* TiN(111), with a full layer of O in the places of the next N, and H on one O in three, carrying the product of O-H* + CoCp2 → O-Co(C5H5)* + CpH, reaction Co(C5H5)* + H2 → CoH* + CpH, lateral cell area 0.93 nm², under 10 Pa of gas: transition-state theory on optB88-vdW//r2SCAN+rVV10 (remark: not checked against measurements; the precursor's own reaction is doubtful; the reference surface isn't in its lowest form) E_a(from adsorbed state, 250 °C) in the Arrhenius rate law 0.59 eV, log10 of the rate constant from the adsorbed state in s⁻¹ at 250 °C 4.0, log10 of the backward rate constant (s⁻¹) at 250 °C 10.8, E_A (Arrhenius) for volatile product desorption at 250 °C 1.74 eV, common logarithm of k_des in s⁻¹ for the volatile product at 250 °C 1.5, log10 of the reactive sticking coefficient at 250 °C -17.6
* hydroxylated (-111) surface of monoclinic HfO2 with terminal and bridging OH coverages of 2.3 and 2.3 nm⁻², respectively, reaction Ru(tmm)(CO)3 → RuC7H6O3* (in which the surface's O-H bond parts; Ru(tmm)(CO)3 = tricarbonyl(trimethylenemethane)ruthenium), lateral cell area 1.31 nm², under 10 Pa of gas: transition-state theory on ωB97M-V//r2SCAN+rVV10 (remark: r2SCAN+rVV10 missed its lab check on sticking probabilities) E_a(from adsorbed state, 250 °C) in the Arrhenius rate law 0.82 eV, log10 of the rate constant from the adsorbed state in s⁻¹ at 250 °C 3.8, log10 of the backward rate constant (s⁻¹) at 250 °C 6.0, log₁₀ of the forward reaction rate per surface site (s⁻¹) at 250 °C, back reaction ignored -1.8
* dehydrated surface of amorphous SiO2 bearing strained, exposed Si centers and 1.4 free OH groups per square nanometer, reaction O-H* + RuCp2 → O-Ru(C5H5)* + CpH (RuCp2 = bis(cyclopentadienyl)ruthenium), lateral cell area 1.45 nm², under 10 Pa of gas: transition-state theory on r2SCAN+rVV10 (remark: this method missed its lab check on sticking probabilities; one patch of a glass that a learned potential made; the slab has a lower form) E_a(from adsorbed state, 250 °C) in the Arrhenius rate law 1.96 eV, log10 A (s⁻¹), reaction from the adsorbed state, 250 °C 12.1, log10 of the rate constant from the adsorbed state in s⁻¹ at 250 °C -6.7, log10 of the backward rate constant (s⁻¹) at 250 °C 6.3, log10 of the reactive sticking coefficient at 250 °C -18.7
* (2×1)-O/W(110) with 1/2 ML of O at 3-fold sites, reaction [C4H9S]* + HfCl4 → Cl* + [C4H9S]HfCl3* at a full inhibitor layer of butanethiol (bound by BuSH → C4H9S* + ½ H2; 5.3 per nm²), less one molecule per cell,, lateral cell area 1.70 nm², under 10 Pa of gas: transition-state theory on optB88-vdW//r2SCAN+rVV10 (remark: not checked against measurements; from a constrained structure, not a true saddle; the reference layer relaxed to a lower form; the top may be a constrained point on the way into the layer; with estimated vibrations) E_a(from adsorbed state, 250 °C) in the Arrhenius rate law 1.33 eV, log10 of the rate constant from the adsorbed state in s⁻¹ at 250 °C -0.1, log10 of the backward rate constant (s⁻¹) at 250 °C -0.4, log₁₀ of the forward reaction rate per surface site (s⁻¹) at 250 °C, back reaction ignored -7.1
* clean ruthenium (0001) surface, reaction Ru(tmm)(CO)3 → C7H5O3Ru* + H* (by C-H scission; Ru(tmm)(CO)3 = tricarbonyl(trimethylenemethane)ruthenium) at a full inhibitor layer of octylphosphonic acid (bound by OctPO3H2 → PC8H18O3* + ½ H2; 5.7 per nm²), less one molecule per cell,, lateral cell area 1.57 nm², under 10 Pa of gas: transition-state theory on optB88-vdW//r2SCAN+rVV10 (remark: not checked against measurements; from a constrained structure, not a true saddle; the reference layer relaxed to a lower form; with estimated vibrations) E_a(from adsorbed state, 250 °C) in the Arrhenius rate law 3.76 eV, log10 of the rate constant from the adsorbed state in s⁻¹ at 250 °C -23.8, log10 of the reactive sticking coefficient at 250 °C -34.3
* bare Cu(111), reaction Ru(tmm)(CO)3 → Ru(tmm)(CO)2* + CO* (Ru(tmm)(CO)3 = tricarbonyl(trimethylenemethane)ruthenium) at a full inhibitor layer of p-toluidine (bound by toluidine → C7H8N* + ½ H2; 4.0 per nm²), less one molecule per cell,, 1.48 nm² cell, gas at 10 Pa: transition-state theory on r2SCAN+rVV10 (remark: not checked against measurements; from a constrained structure, not a true saddle; the inhibitors move aside, over an unknown barrier; the top may be a constrained point on the way into the layer; with estimated vibrations) E_a(from adsorbed state, 250 °C) in the Arrhenius rate law 0.59 eV, log10 A (s⁻¹), reaction from the adsorbed state, 250 °C 12.1, log10 of the rate constant from the adsorbed state in s⁻¹ at 250 °C 6.4, log10 of the backward rate constant (s⁻¹) at 250 °C 3.8, log₁₀ of the forward reaction rate per surface site (s⁻¹) at 250 °C, back reaction ignored -2.0